First-principles data

Task: estimate the MACE-MPA-0 (machine-learned potential) result for Ca4YScSe6 [C2/m].
Answer: GH 37.19 GPa, Hill Young's modulus EH 91.37 GPa, maximum zone-centre phonon frequency ω_max of the modelled cell 200.8 1/cm, energy of mixing ΔE_mix (reference states: Ca2ScSe3 and Ca2YSe3, both in space group Immm) 0.956 meV per atom, Voigt-Reuss-Hill Poisson ratio ν_VRH 0.229 and speed of sound (longitudinal, polycrystalline) 4.966 km/s

Q: What does GGA-PBEsol give for Ti2Bi5S12 [C2/m]?
A: The frequency of the lowest Γ-point optical mode (negative values denote imaginary frequencies) is 33.06 1/cm.